Computed values

carbon disulfide [Cmce], at p = 1.5 GPa by DFT (LDA) → hole effective mass (harmonic mean over directions) 0.772 m_0
Te2O3F2 [P-1] by r2SCANh → calculated bandgap energy 4.55 eV